DFT results

- ordered SnS<sub>0.5</sub>Se<sub>0.5</sub> in Pmc2<sub>1</sub>, orthorhombic, freestanding sheet, 3 layers: HSE06@PBE (remark: doubtful) ionization energy 4.62 eV
- β-Ge<sub>3</sub>N<sub>4</sub>(0001) slab, 7.7 Å film: PBEsol ionization energy 6.00 eV
- InGa<sub>2</sub>Se<sub>3</sub>, germanium substituting for indium (Ge<sub>In</sub>) (site 2 of 2) in a sheet, 16.7% Ge: HSE06 (remark: doubtful: the k-mesh, or the interpolation on it, may be too coarse) ionization energy 4.05 eV
- ordered ZnSe<sub>0.5</sub>Te<sub>0.5</sub>(11-20) slab in P3m1, trigonal, 4.1 Å film: PW91 ionization energy 5.74 eV
- HfSnO4 in I41md, (110) surface, 7.2 Å film: HSE06@PBE ionization energy 8.96 eV
- Sr2ZrTiO6 in I4/m, (100) surface, 11.2 Å film: PBE ionization energy 6.09 eV
- LiGaO<sub>2</sub>(001) slab in I4<sub>1</sub>/amd, tetragonal, 8.5 Å film: r2SCAN ionization energy 5.83 eV
- Ge4H, sheet, with Cl for the outermost H: PBE ionization energy 5.92 eV